DFT results

- VAl<sub>2</sub> in I4<sub>1</sub>/amd, tetragonal: DFT-r2SCAN bulk modulus B 135 GPa
- Mg<sub>15</sub>MoSi<sub>16</sub>O<sub>48</sub> in Cm, monoclinic: DFT-r2SCAN shear elastic modulus 111 GPa, Young's modulus of elasticity 284 GPa
- AgCdInS<sub>3</sub> in C222, orthorhombic: r2SCAN+rVV10 density ρ 4.88 g/cm3, E<sub>compound</sub> − E<sub>competing</sub> phases 12 meV per atom, cohesive energy (E<sub>coh</sub>) 3.35 eV atom⁻¹
- YAg<sub>8</sub> in I4/mmm, tetragonal, (110) surface plane: DFT-r2SCAN E<sub>surf</sub> 0.9 J/m²
- Sc<sub>4</sub>N in C2/c, monoclinic, (021) surface plane: r2SCAN+rVV10 E<sub>surf</sub> 1.6 J/m²
- Ca<sub>3</sub>PdN in Pm-3m, cubic: RPA on RPBE's orbitals, for r2SCAN+rVV10's lowest face γ<sub>RPA</sub> 0.77 J/m²
- Cu12As4S13 in I-43m: r2SCAN, harmonic lowest zone-center optical phonon frequency from r2SCAN (imaginary modes shown as negative) 7 cm⁻¹, r2SCAN maximum zone-center phonon frequency without the nonanalytic correction 381 cm⁻¹, softest cell-doubling zone-boundary phonon in r2SCAN (imaginary frequencies given as negative) -20 cm⁻¹, highest r2SCAN phonon frequency 388 cm⁻¹
- Hf<sub>2</sub>Ti<sub>3</sub>Ga<sub>4</sub> in Cmcm, orthorhombic: DFT-r2SCAN (remark: the magnetic order is undecided) net spin moment 0.0 μB per atom
- HfNi<sub>2</sub>Si<sub>3</sub> in I4/mmm, tetragonal, (116) surface plane, no spin: DFT-r2SCAN E<sub>surf</sub> 2.0 J/m²
- BaBe<sub>2</sub>N<sub>2</sub> in I4/mcm, tetragonal, neutral missing N atom: r2SCAN+rVV10 change in net spin moment caused by a single vacancy 0.00 μ_B
- Zr<sub>7</sub>O<sub>8</sub>N<sub>4</sub> in P1, triclinic, He at an interstitial site: DFT-r2SCAN (remark: in a cell of 19 atoms) E<sub>b</sub> of one added He atom -1.17 eV, relaxation volume of one He interstitial 2.3 Å3
- scheelite ScVO<sub>4</sub>: an optimally tuned hybrid (PBE-based) calculated E<sub>g</sub>^dir − E<sub>g</sub> (optimally tuned hybrid) 0.00 eV, tuned short-range Fock exchange fraction α 19.6 %, second central moment of the Wannier function used in the tuning procedure 1.10 Å²
- InCrO3 in R3c: DFT-HSE06 calculated band gap 3.5 eV
- La2Y2O in P4/mmm, (111) surface: r2SCAN+rVV10 E<sub>surf</sub> 1.1 J/m²
- ScTaRu<sub>2</sub> in Fm-3m, cubic, (111) surface plane: DFT-r2SCAN E<sub>surf</sub> 2.8 J/m²
- Hf<sub>2</sub>Zn<sub>3</sub>Al in Pmm2, orthorhombic: DFT-r2SCAN density ρ 9.62 g/cm3, E<sub>compound</sub> − E<sub>competing</sub> phases 5 meV per atom, cohesive energy (E<sub>coh</sub>) 3.81 eV atom⁻¹, DOS at E<sub>F</sub> 0.40 per eV per atom
- Y<sub>4</sub>Sn<sub>2</sub>C in I4/mmm, tetragonal: DFT-r2SCAN specific surface energy of the easiest face in its most favourable termination 0.64 J/m²
- stibnite Sb2S3 in Pnma: r2SCAN+rVV10 bulk modulus B 29 GPa [experiment: bulk modulus 26.9 GPa]
- MgHf<sub>2</sub>Ni<sub>9</sub> in R-3m, rhombohedral, (01-12) surface plane: DFT-r2SCAN E<sub>surf</sub> 2.2 J/m²
- Sc<sub>6</sub>As<sub>5</sub>Te in C2/m, monoclinic: r2SCAN+rVV10 ΔE<sub>f</sub> -1.6 eV atom⁻¹
- calciotantite (CaTa<sub>4</sub>O<sub>11</sub>), Fe at an interstitial site: r2SCAN, against HSE06's band edges donor CTL below the CB minimum 0.41 eV, deepest defect energy level (above the VBM or below the CBM, whichever is closer) 2.35 eV
- LiN<sub>2</sub> in P6<sub>3</sub>/mmc, hexagonal, (10-10) surface plane: r2SCAN+rVV10 E<sub>surf</sub> 0.6 J/m²
- Zn<sub>2</sub>AlO<sub>2</sub>N in Cmc2<sub>1</sub>, orthorhombic: DD-RSH-CAM with spin-orbit coupling calculated band gap 4.1 eV
- magnetoplumbite-type SrAl<sub>12</sub>O<sub>19</sub>: a search for hops corrected in HSE06 (with a learned potential, which alone relaxed some or all structures) HSE06 migration barrier of interstitial H along the lowest-energy path 0.646 eV
- AgAuSe in C2/m, monoclinic: DFT-r2SCAN calculated band gap 0.0 eV
- ZnMnF<sub>6</sub> in R-3, rhombohedral: r2SCAN+U ΔE<sub>f</sub> -2.6 eV atom⁻¹
- PbMg<sub>40</sub>Zn<sub>7</sub>N<sub>32</sub> in Cm, monoclinic, no spin: r2SCANh volume 12 Å3/atom
- Pr<sub>2</sub>HgO<sub>2</sub> in I4/mmm, tetragonal: DFT-r2SCAN (remark: 4f moments left out) net spin moment 0.0 μB per atom
- Ba<sub>3</sub>Y<sub>2</sub>O<sub>6</sub> in I4/mmm, tetragonal: a calculation of effective masses (r2SCAN on HSE06's structure, without spin-orbit coupling) (remark: or more) maximum directional electron effective mass 50 mₑ, hole effective mass in the heaviest direction 50 mₑ
- Y<sub>3</sub>Pd<sub>4</sub> in R-3, rhombohedral, C at an interstitial site: DFT-r2SCAN E<sub>b</sub> of one added C atom -1.39 eV, relaxation volume of one C interstitial 5.9 Å3, difference in total cell magnetic moment (with minus without one interstitial C atom) 0.00 μ_B
- CdZn<sub>15</sub>Nb<sub>8</sub>N<sub>24</sub> in P1, triclinic: r2SCANh net spin moment 0.0 μB per atom
- Mn<sub>3</sub>Co<sub>4</sub>Ge in I4/mmm, tetragonal: DFT-r2SCAN minimum swap energy ΔE<sub>swap</sub> over pairs of unlike atoms -0.19 eV